Calculated properties

HSE06 predicts that Fe7Ge [Fm-3m] has a magnetization M of 2.5 Bohr magnetons per atom.

r2SCAN predicts that URuSn₅ [P4/mmm, no. 123] has a magnetization M of 0.4 Bohr magnetons per atom.

LDA gives ScMnSi [P4/nmm, no. 129] a magnetization M of 0.5 Bohr magnetons per atom.

PBEsol gives Co₄RhNiAl₆ [Imm2, no. 44] (+0.5% [001] uniaxial strain) a magnetization M of 0.1 Bohr magnetons per atom.